Simulation summary

ScTeCl, sheet, on the lattice of GaTeCl; PBE; ionization energy: 7.2 eV
InS, sheet; PBEsol; ionization energy: 6.4 eV
MoSeTe, 2D slab, under an in-plane biaxial strain of +2.4%; HSE06@PBE; ionization energy: 5.2 eV
ZrSnS$_4$, 2D slab; rev-vdW-DF2; ionization energy: 6.7 eV